Crystal  Space group  Theory  Calculated bandgap energy [eV]
CsCl-type GdAg  Pm-3m  r2SCAN  0.00
LaNiIn4  Pmma  r2SCAN  0.00